The complex formed by S at the O position and In at the Hf position in monoclinic HfO$_2$ (charge 0, spin 1/2, on the O site with 3 Hf at a mean 2.08 Å, about C1 symmetry, nucleus: Hf with 7 O at 2.07 to 2.24 Å and 1 S at 2.82 Å, 2.82 Å from the atom with the most spin) was studied in PBEsol on HSE06 geometries (remark: this charge is never the stable one), where its spin density integrated over the atom's Voronoi cell equals -0.007 electrons.